Calculated properties

LaAl3Ge [I4mm, No. 107] by DFT (r2SCAN) => shortest Al–Ge bond length 2.59 angstrom, nearest-neighbour Al–Al distance 2.60 angstrom, shortest La–Ge bond length 3.28 angstrom
Cs2Cu3TiF12 [P21/c] by DFT (r2SCAN) => shortest Ti–F bond length 1.87 angstrom, shortest Cu–F bond length 1.90 angstrom, shortest Cs–F bond length 3.09 angstrom
Sr2OSe [P4/nmm, No. 129] by r²SCAN+rVV10 => shortest Sr–O bond length 2.33 angstrom, shortest Sr–Se bond length 3.18 angstrom
Pd5In6 [Immm, No. 71] by DFT (r2SCAN) => shortest Pd–In bond length 2.77 angstrom
ordered Mg0.4Cd0.6Te0.2S0.8 [I-4m2, No. 119] by r²SCAN+rVV10 => shortest Mg–S bond length 2.46 angstrom, shortest Cd–S bond length 2.55 angstrom, shortest Cd–Te bond length 2.77 angstrom
FeCoGa [P-3m1, No. 164] by DFT (r2SCAN) => shortest Co–Ga bond length 2.43 angstrom, nearest-neighbour Fe–Fe distance 2.48 angstrom
Li3PrP2 [P-3m1, No. 164] by DFT (r2SCAN) => shortest Li–P bond length 2.52 angstrom, nearest-neighbour Li–Li distance 2.61 angstrom, shortest Pr–P bond length 3.01 angstrom
Rb2AuBr7 [I4/mmm, No. 139] by r²SCAN+rVV10 => shortest Au–Br bond length 2.46 angstrom, nearest-neighbour Br–Br distance 2.55 angstrom, shortest Rb–Br bond length 3.97 angstrom
Sc2GaSi2 [P4/mbm, No. 127] by DFT (r2SCAN) => nearest-neighbour Si–Si distance 2.32 angstrom, shortest Ga–Si bond length 2.61 angstrom, shortest Sc–Si bond length 2.72 angstrom
Rb4HCl3 [Cmmm, No. 65] by r²SCAN+rVV10 => shortest Rb–H bond length 3.13 angstrom, shortest Rb–Cl bond length 3.22 angstrom
TaAsO4 [Pc, No. 7] by DFT (r2SCAN) => shortest As–O bond length 1.81 angstrom, shortest Ta–O bond length 1.91 angstrom
FrAuI3 [I4/mmm, No. 139] by r²SCAN+rVV10 => shortest Au–I bond length 2.62 angstrom, shortest Fr–I bond length 4.14 angstrom
La2AgGa [Fm-3m] by DFT (r2SCAN) => shortest La–Ag bond length 3.30 angstrom, shortest La–Ga bond length 3.30 angstrom
Sr2PdCu6Si [R-3m, No. 166] by DFT (r2SCAN) => shortest Cu–Si bond length 2.27 angstrom, shortest Pd–Cu bond length 2.53 angstrom, shortest Sr–Cu bond length 3.16 angstrom
Ba2Pd6SnP [R-3m, No. 166] by DFT (r2SCAN) => shortest Pd–P bond length 2.34 angstrom, shortest Pd–Sn bond length 2.64 angstrom, shortest Ba–Pd bond length 3.38 angstrom
TmAgP2Se6 [P-31c] by r²SCAN+rVV10 => shortest P–Se bond length 2.19 angstrom, shortest Tm–Se bond length 2.82 angstrom, shortest Ag–Se bond length 2.90 angstrom
MgSn5 [C2/m, No. 12] by DFT (r2SCAN) => shortest Mg–Sn bond length 3.18 angstrom, nearest-neighbour Sn–Sn distance 3.24 angstrom
Y2NbPt4Ge3 [P-4m2, No. 115] by DFT (r2SCAN) => shortest Pt–Ge bond length 2.41 angstrom, shortest Nb–Pt bond length 2.58 angstrom, shortest Y–Ge bond length 3.11 angstrom
AgRh5Se8 [F-43m, No. 216] by DFT (r2SCAN) => shortest Rh–Se bond length 2.44 angstrom, shortest Ag–Se bond length 2.54 angstrom
Sc5Si2Bi [I4/mcm, No. 140] by DFT (r2SCAN) => shortest Sc–Si bond length 2.74 angstrom, shortest Sc–Bi bond length 3.08 angstrom
Ca2RhIrSi2 [Ibam, No. 72] by DFT (r2SCAN) => shortest Ir–Si bond length 2.41 angstrom, shortest Rh–Si bond length 2.43 angstrom, shortest Ca–Rh bond length 3.08 angstrom
MnFe4Al3 [P4/mmm, No. 123] by DFT (r2SCAN) => shortest Fe–Al bond length 2.60 angstrom, nearest-neighbour Mn–Mn distance 2.64 angstrom
ScRu2Si2 [Pbcm, No. 57] by DFT (r2SCAN) => shortest Ru–Si bond length 2.32 angstrom, shortest Sc–Si bond length 2.72 angstrom
Mo3MnB3 [Cmcm] by DFT (r2SCAN) => nearest-neighbour B–B distance 1.85 angstrom, shortest Mn–B bond length 2.12 angstrom, shortest Mo–B bond length 2.31 angstrom